Simulation summary

Task: estimate the DFT-PBE result for Ga replacing As in MnP-type CoAs (sublattice concentration 1/16).
Answer: D(E) averaged from about 0.4 eV below to about 0.4 eV above E_F 0.537 states/eV per atom, net spin magnetisation per cell 2.751 μ_B and largest atomic spin magnetic moment 0.210 μ_B